At the hybrid DFT (HSE06) level, VZrCl6 (P-31c, trigonal) shows a calculated energy band gap of 2.69 eV.
According to DFT (r2SCAN), Mg4CuIn3 (P4/mmm) has a calculated energy band gap of 0.00 eV.